DFT results

Calculations on CdPb2S5Sn2 (#166) with r²SCANh+SOC yield a calculated band gap of 0.54 eV.